[r2SCAN] AuO (C2/m, #12): crystallographic density Dx = 11.08 g/cc, formation energy with respect to competing phases = 37 meV atom⁻¹, atomization energy per atom = 3.17 eV per atom